Simulation summary

With DFT-HSE06, we obtain for a nitrogen-for-oxygen substitution neighboring a barium-for-hafnium substitution in m-HfO₂ (charge +2, spin 1/2, on the O site with 3 Hf at a mean 2.08 Å, about C1 symmetry, nucleus: Hf with 6 O at 2.00 to 2.22 Å, 3.26 Å from the atom with the most spin) (remark: the isotropic part lacks core polarization) a smallest-magnitude principal value of the ¹⁷⁷Hf hyperfine tensor of 4.90 MHz, a hafnium-177 hyperfine interaction tensor eigenvalue with the middle absolute value of 5.17 MHz and a ¹⁷⁷Hf A-tensor eigenvalue of largest magnitude of 8.88 MHz.
Calculations on N on O's site next to Ta on Hf's site in HfZrO4 [Pc] (polar orthorhombic phase, Hf and Zr in alternate (001) planes, charge +1, spin 1/2, on the O site with 2 Hf and 1 Zr at a mean 2.11 Å, about C1 symmetry, nucleus: Hf with 6 O at 2.03 to 2.24 Å and 1 N at 2.25 Å, 2.25 Å from the atom with the most spin) with DFT-HSE06 (remark: hardly checked against measurements for such a metal; this charge is never the stable one; the isotropic part lacks core polarization) yield a smallest-magnitude principal value of the ¹⁷⁷Hf hyperfine tensor of -14.7 MHz, a hafnium-177 hyperfine interaction tensor eigenvalue with the middle absolute value of -15.3 MHz and a ¹⁷⁷Hf A-tensor eigenvalue of largest magnitude of -16.7 MHz.